Computed values

| formula | space group | system | functional | theoretical energy gap [eV] |
|---|---|---|---|---|
| BaV2F12 | P1 | sheet, 2 layers | r2SCAN+D3(BJ) | 3.49 |